Simulation summary

An N atom (in C2H6N; bonded to 2 C, and to Ir of the surface) of the adsorbed product of the step Ti(NMe2)3* → Ti(NMe2)2* + NMe2* (earlier: Ti(NMe2)4 dissociates at its bond to NMe2) on bare Ir(111) (coverage 0.98 per nm²) was studied in r²SCAN+rVV10 (remark: the product may have lower forms), where its N–C bond length equals 1.44 Å, its d(N–Ir_surf) equals 1.98 Å and its height z (z = 0 at the top heavy atom of the adsorbate-free surface) equals 2.2 Å. Within r²SCAN+rVV10, an N atom (bonded to C and N, and to Co of the surface) of intact adsorbed 1,2,4-triazole on clean Co(0001) surface (surface coverage 1.19 nm⁻²) is found to have a N–C bond length of 1.33 Å, a N–N bond length of 1.35 Å, a d(N–Co_surf) of 2.01 Å and a height z (z = 0 at the top heavy atom of the adsorbate-free surface) of 2.2 Å. Within r²SCAN+rVV10, an N atom (in C6H16NSi; bonded to 2 C and Si) of reacted SiH3(NiPr2) (split into C6H16NSi (on Hf and O) and H (on Hf)) on clean (001) face of HfO$_2$ in the monoclinic phase (surface coverage 0.95 nm⁻²) (remark: the surface is metastable, as it has a lower form; other products may be lower) is found to have a N–C bond length of 1.48 Å, a N–Si bond length of 1.68 Å and a height z (z = 0 at the top heavy atom of the adsorbate-free surface) of 2.7 Å. Within r²SCAN+rVV10, an N atom (bonded to 3 C and Al) of intact adsorbed AlH3(NMe3) on Ru(0001)-(1×1)-H with H in all fcc hollows (surface coverage 0.99 nm⁻²) is found to have a N–C bond length of 1.48 Å, a N–Al bond length of 2.12 Å and a height z (z = 0 at the top heavy atom of the adsorbate-free surface) of 3.9 Å.